First-principles data

Compound & Space group & Functional & Bader volume averaged over Mo sites [Å³] & Bader volume averaged over Fe sites [Å³] & Bader volume averaged over Ni sites [Å³] & Bader volume averaged over N sites [Å³] \\
\hline
molybdenum iron nickel nitride (Mo₆Fe₃NiN₂) & P2₁, No. 4 & r2SCAN & 13.8 & 12.2 & 12.8 & 8.4 \\